DFT results

iron tetrafluoride (FeF4) (#43), temperature: 300 | r2SCAN+U (remark: without scattering by spins) | r2SCAN+U Boltzmann-transport lattice thermal conductivity κl along the highest-κ direction at 300 K 3.52 W/(m·K) | r2SCAN+U BTE mean phonon thermal conductivity at 300 K neglecting phonon-isotope scattering 2.79 W/(m·K) | r2SCAN+U phonon thermal conductivity in the a direction at 300 K from Boltzmann transport theory 3.05 W/(m·K) | r2SCAN+U phonon thermal conductivity in the b direction at 300 K from the Boltzmann transport equation 3.52 W/(m·K) | κph ∥ c (300 K, BTE, r2SCAN with Hubbard U) 1.79 W/(m·K)
cobalt pyrovanadate (Co2V2O7) (#14), temperature: 300 | r2SCAN+U (remark: without scattering by spins) | r2SCAN+U Boltzmann-transport lattice thermal conductivity κl along the highest-κ direction at 300 K 6.22 W/(m·K) | r2SCAN+U BTE mean phonon thermal conductivity at 300 K neglecting phonon-isotope scattering 5.71 W/(m·K) | r2SCAN+U phonon thermal conductivity in the a direction at 300 K from Boltzmann transport theory 5.20 W/(m·K) | r2SCAN+U phonon thermal conductivity in the b direction at 300 K from the Boltzmann transport equation 6.22 W/(m·K) | κph ∥ c (300 K, BTE, r2SCAN with Hubbard U) 5.50 W/(m·K)